Simulation summary

* IrSbP in P21/c: r²SCAN m*h (6° off [10−1]) 0.24 m0, hole effective mass along b 0.40 m0, m*h (7° off [101]) 1.3 m0